PBEsol predicts that a (100)-oriented CaNiSiGe$_{2}$ surface (I4mm) (4.2 Å film) has a density of states within about 0.2 eV of the Fermi level of 0.657 states/eV per atom.
r²SCAN predicts that the (110) surface of Pd8Cu (I4/mmm) (5.8 Å film) has a density of states within about 0.2 eV of the Fermi level of 1.543 states/eV per atom.
HSE06 predicts that the (100) surface of NbPd7 (I4/mmm) (9.8 Å film) has a density of states within about 0.2 eV of the Fermi level of 0.404 states/eV per atom.
HISS gives the (11-20) surface of ZrNb3C3 (R3m) (6.3 Å film) a density of states within about 0.2 eV of the Fermi level of 0.503 states/eV per atom.
r2SCAN+rVV10 gives the (10-10) surface of Cu4Zn3Al2 (P-3m1) (14.3 Å film) (remark: doubtful: the cells may differ in a second way, such as a distortion that only some of them made, so their differences needn't come from the stated change) a density of states within about 0.2 eV of the Fermi level of 0.291 states/eV per atom.
mBEEF gives CaZn (Pm-3m) a density of states within about 0.2 eV of the Fermi level of 0.646 states/eV per atom and a mean Fermi velocity of 6.772 10⁵ m/s.
r²SCAN predicts that a (0001) film of V (about 11 Å thick, with Mn for the outermost V) has a density of states within about 0.2 eV of the Fermi level of 1.272 states/eV per atom.
vdW-DF2 gives a (110)-oriented NiCuAl$_{2}$ surface (Fm-3m) (8.2 Å film) (remark: doubtful) a density of states within about 0.2 eV of the Fermi level of 0.361 states/eV per atom.
BEEF-vdW predicts that the (100) surface of CaCo2P2 (P4/nmm) (11.5 Å film) has a density of states within about 0.2 eV of the Fermi level of 0.639 states/eV per atom.
HSE06 predicts that Ta$_{4}$In (C2/m) has a density of states within about 0.2 eV of the Fermi level of 0.674 states/eV per atom.
HSE06 predicts that a slab cut parallel to the (110) plane of MgZrAg (about 12 Å thick (on the ordered crystal's own axes), with Zn for the outermost Ag) has a density of states within about 0.2 eV of the Fermi level of 0.468 states/eV per atom.
r²SCAN predicts that Rh4Co5 (I4/mmm) has a density of states within about 0.2 eV of the Fermi level of 0.911 states/eV per atom, a spin polarisation near the Fermi level of -37.11 % and a largest spin moment on one atom of 2.108 μB.
PBEsol predicts that a (001)-oriented rock-salt TaC surface (Fm-3m) (6.7 Å film) has a density of states within about 0.2 eV of the Fermi level of 0.331 states/eV per atom.
PBEsol predicts that a (001)-oriented Sc$_{3}$BiTe$_{2}$ surface (I4/mmm) (8.8 Å film) has a density of states within about 0.2 eV of the Fermi level of 0.580 states/eV per atom.
HSE06 predicts that ScRuCoP$_{2}$ (I-4m2) has a density of states within about 0.2 eV of the Fermi level of 0.278 states/eV per atom.
r²SCAN predicts that a (110)-oriented HfZrTi$_{2}$N$_{4}$ surface (P4mm) (11.0 Å film) has a density of states within about 0.2 eV of the Fermi level of 0.363 states/eV per atom.
r²SCAN predicts that a (111)-oriented Mg$_{3}$Ga surface (Pm-3m) (10.0 Å film) (remark: doubtful) has a density of states within about 0.2 eV of the Fermi level of 0.330 states/eV per atom.
r²SCAN predicts that a (110)-oriented RuFeAl$_{2}$ surface (Fm-3m) (8.3 Å film) has a density of states within about 0.2 eV of the Fermi level of 0.471 states/eV per atom, a spin polarisation near the Fermi level of -27.12 % and a largest spin moment on one atom of 2.857 μB.
PBEsol predicts that a slab cut parallel to the (001) plane of RhPt$_{3}$In (about 8 Å thick ({110} on the underlying tetragonal axes), with Cd for the outermost In) has a density of states within about 0.2 eV of the Fermi level of 1.165 states/eV per atom.
HSE06 gives a (100)-oriented Ba$_{6}$Au$_{2}$Al surface (Fmmm) (8.5 Å film) a density of states within about 0.2 eV of the Fermi level of 0.806 states/eV per atom.
HSE06 predicts that a (110) film of VFeGa (about 10 Å thick) has a density of states within about 0.2 eV of the Fermi level of 0.504 states/eV per atom.
LDA gives a (100)-oriented RhCu surface (I4$_{1}$/amd) (11.1 Å film) a density of states within about 0.2 eV of the Fermi level of 1.326 states/eV per atom.
r²SCAN gives a (110)-oriented La$_{3}$Ag$_{2}$Zn surface (P4/mmm) (5.3 Å film) a density of states within about 0.2 eV of the Fermi level of 1.397 states/eV per atom.
HSE06 predicts that Y$_{3}$Au$_{5}$ (P-62m) has a density of states within about 0.2 eV of the Fermi level of 0.420 states/eV per atom.
HSE06 predicts that a (11-20)-oriented Sn$_{2}$Si$_{7}$C surface (R3m) (5.8 Å film) has a density of states within about 0.2 eV of the Fermi level of 0.197 states/eV per atom.
PBEsol predicts that the (10-11) surface of Pt2Sn5 (R-3m) (11.7 Å film) has a density of states within about 0.2 eV of the Fermi level of 0.454 states/eV per atom.
r2SCAN+rVV10+SOC predicts that a (100)-oriented SrRhZn surface (P4/nmm) (4.5 Å film) (remark: doubtful) has a density of states within about 0.2 eV of the Fermi level of 0.588 states/eV per atom.
WC gives a (101)-oriented ordered Mg$_{2.5}$Zn$_{0.5}$Cu$_{2}$ surface (P4/mmm) (9.2 Å film) a density of states within about 0.2 eV of the Fermi level of 0.360 states/eV per atom.
PBEsol gives a (001)-oriented Pd$_{4}$Cu$_{3}$In$_{2}$ surface (C2/m) (15.9 Å film) a density of states within about 0.2 eV of the Fermi level of 0.339 states/eV per atom.
r²SCAN gives PtAs (P6$_{3}$/mmc) a density of states within about 0.2 eV of the Fermi level of 0.478 states/eV per atom and a mean Fermi velocity of 6.636 10⁵ m/s.
PBEsol gives In2Ga2BAs5 (R3m) a density of states within about 0.2 eV of the Fermi level of 0.042 states/eV per atom, a shear modulus (Hill average) of 33.94 GPa, a Young's modulus (Hill average) of 87.12 GPa, an elastic constant C11 of 106.9 GPa, an elastic constant C12 of 45.96 GPa and an elastic constant C13 of 38.03 GPa.
MS0 predicts that a (001)-oriented Ti$_{3}$MoIr surface (Cmcm) (8.8 Å film) has a density of states within about 0.2 eV of the Fermi level of 0.865 states/eV per atom.